Relaxed structures from a DFT study of these cases:
- Ti on Si's site with added H near the interface of nitrided SiO2 on the polar faces of 4H-SiC
- Ti on Si's site near the interface of nitrided SiO2 on the polar faces of 4H-SiC

They can include metastable forms and reference structures, such as a clean host or a free molecule. Learned potentials proposed many of the starting structures, and made any amorphous part.

A periodic cell (C83H4N13O62Si121Ti, net moment 1 μB), relaxed in r2SCAN:
284
Lattice="11.0972 0 0 -0.4268 11.089 0 -0.4669 -0.38 26.8402" pbc="T T T"
C 7.989 0.714 0.542
C 2.028 2.071 0.715
C 3.289 7.299 0.692
C 0.211 7.962 0.684
C 10.131 2.951 0.794
C 6.343 6.529 0.752
N 5.008 1.39 0.919
C 1.218 5.07 0.861
N 8.378 8.799 0.883
N 5.409 9.579 0.863
N 2.453 10.263 0.939
N 10.546 10.984 0.895
N 7.096 3.622 0.965
N 4.196 4.297 0.968
N 9.253 5.838 1.001
Si 9.732 1.148 1.307
Si 6.684 1.916 1.346
Si 5.03 7.866 1.278
Si 1.997 8.564 1.329
Si 10.049 9.302 1.294
Si 7.107 10.02 1.252
Si 1.579 0.336 1.36
Si 3.76 2.601 1.359
Si 0.765 3.345 1.423
Si 8.778 4.149 1.426
Si 5.844 4.791 1.431
Si 2.947 5.527 1.423
Si 8.052 7.09 1.4
Si 4.143 10.771 1.359
Si -0.155 6.263 1.462
C 1.582 0.391 3.248
C 9.687 1.147 3.211
C 6.715 1.87 3.235
C 4.997 7.786 3.195
C 1.996 8.51 3.227
C 10.13 9.253 3.208
C 7.133 10.042 3.181
C 4.147 10.747 3.246
C 3.717 2.605 3.255
C 0.748 3.348 3.289
C 8.833 4.103 3.292
C 5.859 4.844 3.296
C 2.886 5.577 3.289
C -0.116 6.302 3.311
C 7.983 7.071 3.275
Si 8.841 10.501 3.843
Si 6.283 0.154 3.872
Si 3.291 0.882 3.887
Si 0.304 1.617 3.883
Si 8.411 2.368 3.884
Si 5.433 3.104 3.89
Si 2.457 3.843 3.907
Si 10.548 4.577 3.914
Si 7.56 5.344 3.917
Si 4.586 6.077 3.902
Si 1.594 6.798 3.902
Si 9.693 7.552 3.901
Si 6.703 8.312 3.858
Si 3.715 9.019 3.86
Si 0.726 9.753 3.872
C 6.286 0.153 5.773
C 3.296 0.886 5.782
C 0.306 1.621 5.776
C 8.417 2.368 5.776
C 5.444 3.11 5.775
C 2.452 3.849 5.788
C 10.547 4.589 5.79
C 7.561 5.342 5.798
C 4.583 6.077 5.792
C 1.59 6.801 5.791
C 9.692 7.552 5.788
C 6.699 8.298 5.769
C 3.716 9.016 5.767
C 0.733 9.751 5.772
C 8.842 10.495 5.75
Si 1.588 0.385 6.403
Si 9.693 1.127 6.388
Si 6.713 1.875 6.409
Si 3.742 2.617 6.389
Si 0.733 3.358 6.39
Si 8.836 4.101 6.402
Si 5.858 4.84 6.416
Si 2.878 5.576 6.413
Si -0.126 6.32 6.407
Si 7.983 7.066 6.416
Si 4.998 7.798 6.416
Si 2.012 8.521 6.41
Si 10.122 9.272 6.407
Si 7.136 10.014 6.404
Si 4.153 10.743 6.399
C 1.596 0.386 8.302
C 9.69 1.126 8.264
C 6.711 1.878 8.302
C 3.756 2.626 8.256
C 0.725 3.369 8.26
C 8.829 4.107 8.277
C 5.855 4.84 8.306
C 2.879 5.574 8.297
C -0.132 6.328 8.288
C 7.985 7.063 8.312
C 4.996 7.793 8.313
C 2.009 8.513 8.303
C 10.124 9.274 8.296
C 7.138 10.01 8.303
C 4.159 10.741 8.291
Si 2.047 2.146 8.833
Si -0.131 -0.091 8.939
Si 7.991 0.647 8.937
Si 5 1.381 8.927
Si 10.096 2.855 8.862
Si 7.134 3.609 8.932
Si 4.153 4.343 8.943
Si 1.161 5.114 8.894
Si 9.269 5.823 8.932
Si 6.279 6.564 8.945
Si 0.295 8.043 8.949
Si 8.423 8.788 8.947
Si 5.434 9.51 8.947
Si 2.463 10.223 8.926
Si 3.291 7.29 8.96
C 2.092 2.295 10.637
C 10.085 2.857 10.717
C -0.191 -0.097 10.812
C 7.978 0.657 10.84
C 4.984 1.378 10.832
C 7.136 3.612 10.831
C 1.151 5.146 10.767
C 9.269 5.818 10.838
C 6.283 6.562 10.845
C 8.425 8.783 10.849
C 2.543 10.123 10.791
C 4.172 4.358 10.858
C 3.286 7.264 10.876
C 0.281 8.043 10.866
C 5.447 9.492 10.854
Si 0.722 3.381 11.161
Ti 1.736 0.494 11.369
Si 9.709 1.157 11.444
Si 6.693 1.888 11.443
Si 8.862 4.08 11.436
Si 7.991 7.063 11.447
Si 3.719 2.644 11.455
Si 5.874 4.845 11.48
Si 2.848 5.547 11.492
Si -0.129 6.31 11.489
Si 4.991 7.764 11.499
Si 1.991 8.49 11.498
Si 10.124 9.309 11.492
Si 7.14 10.013 11.463
Si 4.165 10.72 11.464
H 0.889 0.194 12.916
C 0.734 3.291 12.899
C 6.67 1.893 13.317
C 7.992 7.065 13.319
C 9.718 1.185 13.362
C 3.669 2.617 13.38
C 8.894 4.061 13.363
C 5.897 4.839 13.398
C 2.821 5.509 13.434
C -0.135 6.265 13.447
C 4.965 7.731 13.428
C 1.956 8.498 13.409
C 10.118 9.319 13.435
C 7.111 10.02 13.357
C 4.123 10.71 13.369
C 1.511 0.412 13.843
Si 8.39 2.369 13.936
Si 2.206 3.75 13.903
Si -0.384 4.407 13.895
Si 7.651 5.336 13.935
Si 6.251 0.167 13.959
Si 3.327 0.892 14.026
Si 0.299 1.899 14.044
Si 5.414 3.136 13.999
Si 9.665 7.584 13.984
Si 6.695 8.274 13.986
Si 3.677 8.98 13.962
Si 8.801 10.563 13.976
Si 4.549 5.97 14.064
Si 1.559 6.723 14.102
Si 0.698 9.681 14.231
C 0.715 3.388 15.232
H 6.709 8.27 15.468
O 3.656 0.98 15.649
O 8.382 2.204 15.58
O 7.927 5.441 15.555
O 3.479 8.908 15.591
O 8.561 10.749 15.614
N 6.307 0.416 15.704
O 4.546 5.687 15.707
N 9.505 7.746 15.705
N 5.378 3.114 15.761
N 1.621 6.739 15.893
N 0.745 9.347 15.942
Si 7.925 0.764 16.213
Si 5.072 1.476 16.308
H 0.694 3.399 16.32
Si 2.155 8.359 16.356
Si 8.966 6.293 16.456
Si 4.998 4.499 16.744
O 10.327 5.405 16.736
Si -0.633 8.709 16.779
Si 0.595 6.196 17.211
O 6.099 5.169 17.741
O 7.915 0.876 17.793
O 3.893 3.922 17.829
O 8.203 6.759 17.773
O 0.012 7.611 17.793
O 4.929 1.528 17.926
O 2.635 8.303 17.874
O 9.729 9.63 17.885
Si 6.854 6.345 18.549
O 1.155 5.595 18.635
O 5.936 7.673 18.711
O 0.269 0.616 18.826
Si 3.985 2.582 18.753
O 2.515 1.943 18.936
Si 9.992 10.449 19.249
Si 7.609 0.387 19.294
O 6.019 10.338 19.337
O 2.05 10.366 19.329
Si 2.472 8.806 19.388
Si 1.722 0.697 19.547
O 8.992 -0.233 19.815
Si 5.53 8.836 19.766
O 7.418 5.81 19.958
Si 0.674 6.339 20.042
O 3.943 8.78 20.047
O 10.132 6.196 20.129
O 1.43 7.798 20.125
O 7.386 1.734 20.153
O 4.591 2.811 20.225
O -0.392 9.791 20.586
Si 8.791 5.516 20.767
O 8.906 3.888 20.878
O 1.443 0.83 21.152
O 6.243 8.446 21.156
Si 7.893 2.71 21.355
O 1.18 5.613 21.405
Si 5.102 2.619 21.744
Si 0.21 10.669 21.837
O 6.521 3.389 21.909
O 5.416 1.076 22.153
O 8.57 6.142 22.23
O 7.606 10.421 22.174
O 8.626 1.839 22.511
Si 6.61 9.206 22.518
O 10.531 0.08 22.769
O 3.958 3.125 22.752
O 1.254 9.9 22.811
Si 8.972 0.336 23.009
Si 1.283 5.776 23.006
O 5.308 9.813 23.25
O 2.339 6.921 23.437
Si 5.274 0.241 23.534
Si 7.725 6.61 23.504
O 7.331 8.164 23.474
O 1.816 4.377 23.586
O 6.394 5.701 23.664
O -0.109 6.139 23.731
O 3.715 0.222 23.878
Si 3.177 3.663 24.049
Si 2.031 10.356 24.167
O 8.63 0.016 24.577
O 4.584 7.317 24.678
O 6.143 0.873 24.769
O 4.201 4.677 24.783
Si 5.293 5.864 24.826
O 8.629 6.532 24.821
Si 2.988 7.521 24.783
O 2.568 9.055 24.935
O 1.5 0.131 25.131
O 2.654 2.526 25.074
Si 10.123 6.058 25.097
O -0.053 2.162 25.204
O 8.27 2.375 25.344
Si 7.602 0.873 25.511
O 9.988 4.474 25.457
Si 1.421 1.654 25.683
Si 9.736 2.917 25.817
O 2.531 6.7 26.115
O -0.286 7.157 26.113
O 6.13 5.878 26.202
H 0.797 4.695 26.611

A periodic cell (C83H4N13O62Si121Ti, net moment 1 μB), relaxed in r2SCAN:
284
Lattice="11.0972 0 0 -0.4268 11.089 0 -0.4669 -0.38 26.8402" pbc="T T T"
C 7.978 0.708 0.538
C 2.016 2.065 0.714
C 3.277 7.296 0.692
C 0.201 7.957 0.683
C 10.12 2.947 0.791
C 6.332 6.525 0.753
N 4.995 1.384 0.916
C 1.206 5.065 0.858
N 8.366 8.794 0.882
N 5.396 9.574 0.862
N 2.44 10.257 0.938
N 10.535 10.978 0.893
N 7.084 3.616 0.961
N 4.183 4.292 0.968
N 9.241 5.833 0.999
Si 7.094 10.014 1.249
Si 9.72 1.143 1.304
Si 6.671 1.91 1.341
Si 5.018 7.861 1.279
Si 1.985 8.559 1.33
Si 10.037 9.296 1.291
Si 1.567 0.331 1.359
Si 3.748 2.595 1.358
Si 0.754 3.34 1.421
Si 8.766 4.145 1.422
Si 5.832 4.785 1.429
Si 2.935 5.522 1.423
Si 8.04 7.085 1.4
Si 4.129 10.765 1.358
Si -0.167 6.258 1.46
C 1.568 0.385 3.246
C 9.673 1.142 3.207
C 6.7 1.864 3.232
C 4.983 7.782 3.195
C 1.983 8.505 3.227
C 10.116 9.247 3.205
C 7.118 10.036 3.179
C 4.132 10.741 3.245
C 3.703 2.599 3.254
C 0.735 3.342 3.287
C 8.819 4.097 3.288
C 5.845 4.838 3.294
C 2.873 5.572 3.289
C -0.129 6.296 3.309
C 7.97 7.066 3.273
Si 8.826 10.494 3.839
Si 6.267 0.149 3.872
Si 3.276 0.876 3.888
Si 0.29 1.612 3.879
Si 8.395 2.363 3.878
Si 5.419 3.099 3.888
Si 2.444 3.838 3.905
Si 10.534 4.571 3.911
Si 7.546 5.337 3.914
Si 4.573 6.072 3.901
Si 1.581 6.794 3.903
Si 9.679 7.545 3.897
Si 6.689 8.306 3.857
Si 3.701 9.014 3.862
Si 0.712 9.747 3.871
C 8.823 10.488 5.745
C 6.266 0.146 5.774
C 3.279 0.881 5.783
C 0.289 1.616 5.771
C 8.398 2.363 5.77
C 5.427 3.104 5.773
C 2.438 3.844 5.787
C 10.532 4.582 5.787
C 7.545 5.334 5.796
C 4.569 6.072 5.791
C 1.576 6.797 5.793
C 9.675 7.542 5.781
C 6.683 8.291 5.767
C 3.701 9.012 5.77
C 0.716 9.745 5.771
Si 1.57 0.38 6.401
Si 9.673 1.122 6.376
Si 6.695 1.869 6.407
Si 3.726 2.611 6.39
Si 0.719 3.351 6.386
Si 8.82 4.094 6.397
Si 5.842 4.833 6.415
Si 2.865 5.571 6.412
Si -0.141 6.313 6.402
Si 7.967 7.058 6.412
Si 4.983 7.794 6.418
Si 1.996 8.519 6.417
Si 10.103 9.261 6.396
Si 7.117 10.007 6.403
Si 4.133 10.738 6.408
C 9.665 1.121 8.249
C 1.569 0.382 8.3
C 6.692 1.873 8.3
C 3.741 2.618 8.259
C 0.714 3.362 8.258
C 8.815 4.099 8.272
C 5.839 4.832 8.307
C 2.868 5.57 8.296
C -0.147 6.321 8.281
C 7.968 7.052 8.308
C 4.981 7.788 8.315
C 1.993 8.516 8.311
C 10.102 9.256 8.282
C 7.116 10.001 8.302
C 4.133 10.737 8.303
Si 2.034 2.135 8.834
Si 10.082 2.847 8.85
Si 10.93 -0.108 8.899
Si 7.968 0.639 8.928
Si 4.984 1.374 8.935
Si 7.119 3.601 8.931
Si 4.138 4.334 8.947
Si 1.15 5.112 8.883
Si 9.255 5.814 8.927
Si 6.261 6.556 8.945
Si 0.281 8.034 8.945
Si 8.4 8.776 8.941
Si 3.275 7.289 8.962
Si 5.409 9.507 8.955
Si 2.432 10.232 8.961
C 2.093 2.277 10.641
C 10.083 2.843 10.705
C 10.809 -0.146 10.751
C 7.949 0.646 10.83
C 4.977 1.373 10.842
C 7.13 3.603 10.831
C 1.148 5.149 10.752
C 9.261 5.807 10.834
C 6.266 6.552 10.845
C 8.393 8.762 10.844
C 2.47 10.182 10.841
C 4.159 4.347 10.868
C 3.271 7.269 10.875
C 0.27 8.032 10.862
C 5.414 9.494 10.865
Si 0.726 3.387 11.132
Ti 1.481 0.542 11.38
Si 9.67 1.144 11.418
Si 6.68 1.88 11.447
Si 8.858 4.068 11.43
Si 7.974 7.044 11.444
Si 3.715 2.624 11.466
Si 5.865 4.835 11.481
Si 2.841 5.547 11.492
Si -0.134 6.298 11.487
Si 4.976 7.76 11.501
Si 1.98 8.508 11.5
Si 10.094 9.271 11.475
Si 7.115 10.002 11.462
Si 4.123 10.728 11.486
H 2.142 -0.058 12.886
C 0.752 3.297 12.865
C 9.731 1.157 13.324
C 6.688 1.882 13.324
C 7.995 7.05 13.316
C 3.686 2.594 13.412
C 8.904 4.044 13.353
C 5.904 4.831 13.398
C 2.824 5.496 13.434
C -0.13 6.242 13.447
C 4.964 7.724 13.431
C 1.959 8.483 13.41
C 10.123 9.304 13.413
C 7.118 10.007 13.358
C 4.133 10.717 13.411
C 1.626 0.376 13.819
Si 0.354 1.825 13.913
Si 8.418 2.353 13.927
Si 2.215 3.732 13.901
Si -0.373 4.37 13.892
Si 7.661 5.321 13.932
Si 6.273 0.159 13.975
Si 5.439 3.131 14.009
Si 9.672 7.566 13.977
Si 6.698 8.26 13.986
Si 3.68 8.975 13.969
Si 8.816 10.544 13.955
Si 4.552 5.961 14.062
Si 1.563 6.713 14.1
Si 3.398 0.903 14.174
Si 0.699 9.674 14.206
C 0.729 3.309 15.191
H 6.714 8.255 15.468
O 8.44 2.19 15.57
O 7.943 5.421 15.551
O 3.475 8.912 15.596
O 8.608 10.732 15.598
N 6.364 0.418 15.723
O 4.552 5.681 15.706
N 9.507 7.733 15.696
O 3.73 1.003 15.773
N 5.441 3.125 15.773
N 1.628 6.74 15.89
N 0.73 9.35 15.925
Si 7.989 0.754 16.212
H 0.703 3.288 16.28
Si 2.144 8.366 16.349
Si 5.172 1.501 16.366
Si 8.989 6.271 16.446
Si 5.022 4.506 16.746
O 10.355 5.388 16.717
Si 10.457 8.705 16.771
Si 0.608 6.193 17.207
O 6.115 5.18 17.744
O 7.98 0.876 17.792
O 3.915 3.921 17.824
O 8.245 6.729 17.776
O 0.012 7.607 17.783
O 2.621 8.316 17.868
O 9.726 9.623 17.886
O 5.046 1.576 17.984
Si 6.886 6.348 18.547
O 1.163 5.597 18.635
O 5.989 7.691 18.688
O 0.322 0.594 18.798
Si 4.033 2.599 18.773
O 2.577 1.921 18.935
Si 10.022 10.45 19.24
Si 7.65 0.401 19.295
O 6.064 10.346 19.333
Si 2.499 8.799 19.39
O 2.098 10.363 19.365
Si 1.761 0.691 19.546
O 9.038 -0.198 19.828
Si 5.571 8.841 19.75
O 7.431 5.814 19.963
Si 0.689 6.34 20.044
O 3.983 8.761 20.02
O 7.407 1.749 20.149
O 10.146 6.207 20.137
O 1.458 7.792 20.129
O 4.603 2.866 20.25
O -0.365 9.786 20.575
Si 8.805 5.524 20.773
O 8.926 3.897 20.886
O 1.445 0.84 21.144
O 6.273 8.443 21.143
Si 7.916 2.715 21.359
O 1.189 5.608 21.407
Si 5.12 2.637 21.761
Si 0.224 10.669 21.828
O 6.547 3.39 21.928
O 5.421 1.084 22.143
O 8.572 6.152 22.234
O 7.609 10.427 22.172
O 8.652 1.839 22.509
Si 6.616 9.208 22.509
O 10.542 0.064 22.764
O 3.982 3.13 22.778
O 1.27 9.904 22.8
Si 8.985 0.333 23.007
Si 1.286 5.774 23.008
O 5.301 9.812 23.221
O 2.337 6.924 23.439
Si 5.277 0.24 23.519
Si 7.722 6.617 23.505
O 7.329 8.171 23.477
O 1.823 4.376 23.588
O 6.389 5.71 23.664
O -0.109 6.132 23.73
O 3.72 0.228 23.873
Si 3.182 3.667 24.064
Si 2.037 10.361 24.161
O 8.641 0.015 24.576
O 4.581 7.324 24.683
O 6.149 0.861 24.756
O 4.198 4.687 24.801
Si 5.292 5.871 24.829
O 8.626 6.535 24.821
Si 2.984 7.526 24.785
O 2.569 9.061 24.934
O 1.5 0.134 25.122
O 2.651 2.529 25.083
Si 10.12 6.055 25.095
O -0.058 2.162 25.202
O 8.264 2.372 25.34
Si 7.603 0.866 25.505
O 9.978 4.471 25.454
Si 1.416 1.654 25.682
Si 9.729 2.914 25.814
O 2.522 6.703 26.114
O -0.291 7.152 26.113
O 6.132 5.885 26.203
H 0.787 4.689 26.609

A periodic cell (C83H4N13O62Si121Ti, charge +1), relaxed in r2SCAN:
284
Lattice="11.0972 0 0 -0.4268 11.089 0 -0.4669 -0.38 26.8402" pbc="T T T"
C 7.984 0.704 0.541
C 2.022 2.06 0.715
C 3.283 7.291 0.692
C 0.206 7.951 0.685
C 10.126 2.942 0.795
C 6.339 6.519 0.754
N 5.002 1.38 0.922
C 1.212 5.06 0.864
N 8.371 8.788 0.887
N 5.402 9.569 0.865
N 2.446 10.252 0.941
N 10.54 10.973 0.897
N 7.091 3.611 0.97
N 4.19 4.287 0.973
N 9.247 5.827 1.006
Si 7.101 10.01 1.248
Si 9.726 1.138 1.303
Si 6.678 1.904 1.344
Si 5.024 7.855 1.275
Si 1.991 8.553 1.328
Si 10.043 9.291 1.29
Si 1.573 0.326 1.356
Si 3.754 2.591 1.357
Si 0.76 3.334 1.422
Si 8.773 4.138 1.425
Si 5.839 4.78 1.431
Si 2.941 5.517 1.422
Si 8.046 7.079 1.4
Si 4.136 10.76 1.355
Si -0.161 6.252 1.462
C 1.574 0.38 3.249
C 9.679 1.136 3.212
C 6.706 1.859 3.239
C 4.99 7.775 3.197
C 1.989 8.499 3.229
C 10.122 9.241 3.209
C 7.125 10.03 3.183
C 4.138 10.735 3.247
C 3.709 2.594 3.257
C 0.741 3.336 3.292
C 8.827 4.09 3.296
C 5.852 4.831 3.301
C 2.879 5.566 3.293
C -0.123 6.289 3.316
C 7.977 7.059 3.278
Si 8.833 10.489 3.839
Si 6.273 0.142 3.87
Si 3.283 0.872 3.883
Si 0.295 1.607 3.878
Si 8.403 2.356 3.881
Si 5.423 3.092 3.89
Si 2.45 3.832 3.906
Si 10.542 4.564 3.916
Si 7.553 5.331 3.916
Si 4.579 6.065 3.9
Si 1.587 6.788 3.902
Si 9.687 7.54 3.899
Si 6.696 8.299 3.853
Si 3.707 9.008 3.856
Si 0.718 9.741 3.866
C 6.273 0.14 5.778
C 3.287 0.876 5.783
C 0.295 1.61 5.776
C 8.406 2.355 5.78
C 5.429 3.097 5.783
C 2.443 3.837 5.795
C 10.542 4.572 5.799
C 7.553 5.326 5.803
C 4.575 6.064 5.795
C 1.583 6.792 5.798
C 9.684 7.537 5.791
C 6.691 8.283 5.768
C 3.707 9.006 5.77
C 0.722 9.739 5.77
C 8.831 10.482 5.752
Si 1.578 0.374 6.386
Si 9.683 1.115 6.382
Si 6.701 1.863 6.404
Si 3.726 2.603 6.396
Si 0.729 3.34 6.395
Si 8.829 4.086 6.4
Si 5.848 4.826 6.413
Si 2.87 5.564 6.41
Si -0.132 6.305 6.405
Si 7.975 7.051 6.41
Si 4.99 7.786 6.409
Si 2.003 8.515 6.409
Si 10.112 9.258 6.397
Si 7.124 9.999 6.395
Si 4.138 10.732 6.399
C 1.58 0.373 8.28
C 9.679 1.112 8.271
C 6.698 1.867 8.303
C 3.734 2.609 8.28
C 0.727 3.345 8.282
C 8.825 4.091 8.283
C 5.846 4.825 8.312
C 2.87 5.564 8.302
C -0.137 6.31 8.292
C 7.977 7.047 8.313
C 4.987 7.78 8.309
C 1.999 8.514 8.314
C 10.113 9.258 8.297
C 7.121 9.994 8.299
C 4.137 10.732 8.303
Si -0.131 -0.107 8.905
Si 7.971 0.629 8.917
Si 4.99 1.37 8.927
Si 2.032 2.102 8.86
Si 10.093 2.844 8.863
Si 7.128 3.596 8.932
Si 4.143 4.33 8.941
Si 1.156 5.094 8.893
Si 9.262 5.808 8.93
Si 6.268 6.55 8.939
Si 3.282 7.286 8.947
Si 0.287 8.024 8.942
Si 8.407 8.773 8.934
Si 5.412 9.497 8.937
Si 2.431 10.235 8.937
C 2.067 2.16 10.707
C 10.09 2.839 10.732
C -0.189 -0.12 10.793
C 7.953 0.63 10.823
C 4.985 1.371 10.835
C 7.139 3.599 10.84
C 1.154 5.106 10.774
C 9.267 5.801 10.843
C 6.271 6.55 10.844
C 8.405 8.771 10.84
C 5.408 9.484 10.847
C 2.463 10.191 10.839
C 4.155 4.34 10.862
C 3.273 7.276 10.861
C 0.274 8.018 10.862
Si 0.73 3.338 11.185
Si 9.675 1.134 11.38
Si 6.685 1.879 11.441
Si 8.866 4.067 11.446
Si 7.983 7.044 11.443
Si 7.106 9.987 11.45
Si 3.721 2.617 11.463
Si 5.871 4.832 11.481
Si 2.849 5.556 11.471
Si -0.128 6.282 11.491
Si 4.979 7.754 11.491
Si 1.976 8.494 11.495
Si 10.107 9.268 11.477
Si 4.145 10.731 11.468
Ti 1.574 0.43 11.576
C 0.776 3.315 12.937
C 9.493 1.068 13.25
C 6.651 1.886 13.318
C 8 7.052 13.313
C 7.058 9.965 13.345
C 3.701 2.626 13.398
C 8.924 4.035 13.386
C 5.915 4.839 13.399
C 2.847 5.563 13.41
C 4.954 7.724 13.421
C 1.953 8.509 13.392
C 10.114 9.313 13.404
C 4.136 10.715 13.375
C -0.122 6.252 13.455
C 1.625 0.425 13.766
H 10.376 1.176 13.933
Si 8.343 2.363 13.935
Si 2.313 3.848 13.881
Si -0.349 4.403 13.936
Si 7.672 5.329 13.943
Si 8.723 10.453 13.944
Si 6.254 0.155 13.971
Si 5.433 3.144 14.012
Si 9.676 7.575 13.981
Si 6.675 8.234 13.985
Si 3.674 8.984 13.954
Si 3.395 0.892 14.099
Si 4.571 5.979 14.063
Si 1.564 6.755 14.104
Si 0.794 1.998 14.169
Si 0.708 9.738 14.169
C 0.915 3.485 15.302
H 6.695 8.234 15.466
O 8.451 2.166 15.564
O 7.947 5.444 15.558
O 3.477 8.942 15.577
O 8.583 10.713 15.576
N 6.348 0.414 15.71
O 3.721 0.998 15.706
O 4.544 5.676 15.697
N 9.501 7.766 15.69
N 5.434 3.126 15.77
N 1.634 6.778 15.88
N 0.733 9.39 15.89
Si 7.971 0.736 16.213
Si 5.145 1.495 16.348
Si 2.143 8.41 16.341
H 0.979 3.499 16.387
Si 8.985 6.308 16.454
O 10.359 5.427 16.697
Si 5.026 4.511 16.752
Si -0.635 8.749 16.752
Si 0.611 6.234 17.203
O 6.125 5.194 17.729
O 7.967 0.861 17.787
O 3.92 3.926 17.825
O 8.237 6.765 17.777
O 0.018 7.651 17.76
O 2.62 8.358 17.856
O 9.735 9.667 17.863
O 5.003 1.56 17.959
O 1.162 5.627 18.621
Si 6.882 6.362 18.553
O 5.972 7.693 18.694
O 0.307 0.626 18.807
Si 4.023 2.599 18.774
O 2.556 1.948 18.932
Si 10.02 10.469 19.24
Si 7.641 0.397 19.3
O 6.05 10.35 19.331
Si 2.49 8.826 19.388
O 2.088 10.39 19.354
Si 1.748 0.714 19.555
O 9.027 -0.211 19.823
Si 5.558 8.847 19.759
O 7.437 5.816 19.957
Si 0.689 6.354 20.046
O 3.969 8.777 20.021
O 7.411 1.754 20.139
O 10.147 6.211 20.125
O 1.448 7.811 20.113
O 4.611 2.847 20.243
O -0.361 9.801 20.567
Si 8.809 5.525 20.772
O 8.93 3.899 20.878
O 6.262 8.448 21.147
O 1.444 0.853 21.152
Si 7.919 2.718 21.356
O 1.196 5.624 21.403
Si 5.126 2.631 21.761
Si 0.225 10.676 21.831
O 6.549 3.393 21.918
O 5.432 1.081 22.147
O 8.578 6.153 22.231
O 7.606 10.429 22.169
O 8.651 1.84 22.505
Si 6.616 9.209 22.514
O 10.539 0.063 22.764
O 3.984 3.127 22.772
O 1.273 9.906 22.797
Si 8.983 0.334 23.006
Si 1.294 5.776 23.008
O 5.305 9.811 23.233
O 2.349 6.921 23.44
Si 5.279 0.24 23.525
Si 7.728 6.616 23.505
O 7.336 8.17 23.474
O 1.828 4.373 23.576
O 6.396 5.709 23.665
O -0.101 6.132 23.731
O 3.721 0.23 23.871
Si 3.185 3.665 24.059
Si 2.041 10.359 24.16
O 8.639 0.016 24.574
O 4.59 7.321 24.698
O 6.147 0.864 24.765
O 4.202 4.683 24.798
Si 5.298 5.866 24.831
O 8.633 6.533 24.821
Si 2.992 7.524 24.788
O 2.575 9.059 24.933
O 1.504 0.13 25.124
O 2.654 2.53 25.083
Si 10.126 6.052 25.094
O -0.055 2.158 25.205
O 8.266 2.372 25.346
Si 7.604 0.867 25.505
O 9.985 4.47 25.46
Si 1.421 1.651 25.679
Si 9.733 2.913 25.815
O 2.523 6.701 26.117
O -0.286 7.147 26.117
O 6.138 5.87 26.207
H 0.79 4.685 26.613
